Simulation summary

Calculations on a Zr atom (bonded to 6 O at 2.06 to 2.14 Å; 5.0 Å into the amorphous ZrO2 from the electrode's outer plane) in a stack of a-ZrO2 with Pt(111) top and bottom electrodes with r2SCAN ΔSCF (remark: atoms' shifts narrowly missed their lab check; one small model of the interface; the oxide's binding energies are probably too high) yield a Fermi-referenced Zr 3d binding energy of the solid minus the vacuum-referenced value for ZrF4 gas of -9.99 eV.

With LAK ΔSCF on r2SCAN geometries, we obtain for a Zr atom (bonded to 6 O at 1.95 to 2.18 Å; 3.1 Å into the monoclinic ZrO2(010) from the electrode's outer plane) in a stack of monoclinic ZrO2(010) between TiN(001) electrodes with 5.5 more O per nm² (remark: atoms' shifts narrowly missed their lab check; one small model of the interface; a final state screened by an electron from the metal, up to 1 eV under the poorly screened one; the oxide's binding energies are probably too high) a Fermi-referenced Zr 3d binding energy of the solid minus the vacuum-referenced value for ZrF4 gas of -9.22 eV.